Computed values

RPBE+D3 run on beta-trisilicon tetranitride (space group P6_3/m, No. 176), started as P63 finished: structural energy difference relative to the P63/m form = 0.00 meV per atom